Computed values

Fe5Ga2Si (I4/mmm), +0.75% biaxial strain in the (001) plane by DFT (PBEsol) -> strain energy Es 1.236 meV atom⁻¹, average in-plane stress (tensile positive) 2.613 GPa